DFT results

| formula | space group | system | functional | remark | surface formation energy [J m-2] | observed |
|---|---|---|---|---|---|---|
| B33 ZrNi(001) surface | Cmcm, No. 63 | slab thickness = 4.0 Å | r2SCAN | doubtful: it includes the strain energy of another functional's geometry | 2.0 | - |
| TaSiC2 | P63mc | (11-20) surface, 6.4 Å film | PBEsol | - | 2.1 | - |
| chalcopyrite Ga₂PAs(110) surface | I4̄2d, No. 122 | slab thickness = 17.7 Å | PBE+D3(BJ) | doubtful: it includes the strain energy of another functional's geometry | 1.0 | - |
| Ag (silver) | - | (001) surface, slab thickness = 4.1 Å | PBEsol | - | 1.1 | Ag (Fm-3m): mean surface energy = 1.12 J/m² (at the melting point) |
| rhombohedral BaCaF₄(112̄0) surface | R3̄m, No. 166 | slab thickness = 6.2 Å | revPBE | - | 0.4 | - |
| Ba2PdO3 | Immm | (010) surface, 4.1 Å film | r2SCAN+rVV10 | doubtful: it includes the strain energy of another functional's geometry | 1.0 | - |
| beta-Sn3N4 | P63/m | (0001) surface, 6.9 Å film | PBE+D3(BJ) | doubtful: it includes the strain energy of another functional's geometry | 1.5 | - |
| LaAuSb2 | P4/nmm | (100) surface, 8.8 Å film | PET-OMat-S (machine-learned potential) | - | 0.6 | - |
| monoclinic Ge₃SSeTe(010) surface | Cm, No. 8 | slab thickness = 6.0 Å | rev-vdW-DF2 | doubtful: it includes the strain energy of another functional's geometry | 0.5 | - |
| rutile tin dioxide(001) surface | P4₂/mnm, No. 136 | slab thickness = 8.1 Å | PBE | - | 1.8 | - |
| rhombohedral CaSiGe(112̄0) surface | R3m, No. 160 | slab thickness = 9.7 Å | r2SCAN | - | 1.0 | - |
| tetragonal HfPd₂(110) surface | I4/mmm, No. 139 | slab thickness = 9.7 Å | PET-OMat-S (machine-learned potential) | - | 1.4 | - |